DFT results

Within RPBE//rev-vdW-DF2, the reaction HCOOH* → HCOO* + H* on Rh(111) precovered with 1.3 hfac per nm² (1.57 nm² cell, hfac: hexafluoroacetylacetonate) is found to have an activation energy from the adsorbed reactant of 0.57 eV and a reverse barrier height, Eb,rev, from products at infinite separation on the surface of 0.97 eV.
the reaction Ru(dmpd)* → Ru* + dmpd* on Ru(10-15) precovered with 13.3 O per nm² (1.35 nm² cell, dmpd: 2,4-dimethylpentadienyl) was studied in rev-vdW-DF2 (remark: this method missed its lab check on clean surfaces' barriers; the surface itself rearranges; the layer rearranges into a higher form than its reference, and a lower one may exist; the search may have missed a lower arrangement of the layer; only an estimate, as no saddle converged), where its activation energy from the adsorbed reactant equals 3.22 eV.
Within rev-vdW-DF2, the reaction NHN* → N2* + H* on Ir(100) (remark: this method missed its lab check) is found to have an activation energy from the adsorbed reactant of 0.96 eV.
the decomposition of chemisorbed or physisorbed AlH3 to surface-bound AlH2 and H on Al/Ru-terminated RuAl(110) was studied in rev-vdW-DF2 (remark: this method missed its lab check; the top lies below the separated reactants or products), where its activation energy from the adsorbed reactant equals 0.03 eV and its apparent activation energy relative to the gas-phase reactant equals -3.86 eV.
Within r2SCAN+rVV10//rev-vdW-DF2, the reaction MoO(PhEt)* → Mo(PhEt)* + O* on Mo(321) precovered with 13.2 O per nm² (1.67 nm² cell, PhEt: ethylbenzene) (remark: the same calculation in rev-vdW-DF2 missed its lab check on clean surfaces' barriers; the layer has a lower arrangement that the search missed; the barrier may be too high, as the path starts above the reactants' lowest state) is found to have an activation energy from the adsorbed reactant of 2.00 eV.
the reaction Ni(tmeda)Cl2* → NiCl2* + tmeda* on Al/Ni-terminated NiAl(110) precovered with 7.3 CH3 per nm² (1.64 nm² cell, tmeda: tetramethylethylenediamine) was studied in RPBE//rev-vdW-DF2 (remark: DFT didn't follow the whole path; may be bound too weakly, as this method favours another spin; the reactant is unbound in this method, so this means little), where its activation energy from the adsorbed reactant equals 0.85 eV.
the AlH3I* → AlH3* + I* step on a θ-CuAl2(101) slab with mixed Al/Cu termination was studied in RPBE//rev-vdW-DF2, where its activation energy from the adsorbed reactant equals 0.19 eV.
Within optB88-vdW//rev-vdW-DF2, the reaction HfCp2Cl2* → Hf(cyclo[CCHCHCHCH])CpCl2* + H* on Hf/N-terminated HfN(100) (remark: the same calculation in rev-vdW-DF2 missed its lab check; the barrier may be too low, as DFT didn't follow the whole path) is found to have an activation energy from the adsorbed reactant of 0.33 eV and an apparent activation energy relative to the gas-phase reactant of -1.67 eV.
the reaction Ni(CH3C(O)CHC(CH2)O)(acac)* → Ni(acac)* + CH3C(O)CHC(CH2)O* on Al-terminated Ni2Al3(10-11) (acac: acetylacetonate) was studied in r2SCAN+rVV10//rev-vdW-DF2 (remark: the same calculation in rev-vdW-DF2 missed its lab check; the barrier may be far too high, as the path may not begin at the reactant's lowest pose), where its activation energy from the adsorbed reactant equals 1.12 eV.
the SiH4* → SiH3* + H* step on a RhSi(011) surface (MnP type, b < a < c) terminated by Si and precovered with 12.6 Si atoms per nm² (lateral cell area: 1.58 nm²) was studied in rev-vdW-DF2 (remark: this method missed its lab check on clean surfaces' barriers; the search may have missed a lower arrangement of the layer), where its activation energy from the adsorbed reactant equals 0.40 eV, its reverse barrier height, Eb,rev, from products at infinite separation on the surface equals 1.14 eV and its apparent activation energy relative to the gas-phase reactant equals 0.14 eV.
acac(ads) → CH3CCHC(CH3)O(ads) + O(ads) on CoSi2(110) with mixed Co/Si termination (acac: acetylacetonate) was studied in optB88-vdW//rev-vdW-DF2 (remark: the same calculation in rev-vdW-DF2 missed its lab check), where its activation energy from the adsorbed reactant equals 0.59 eV.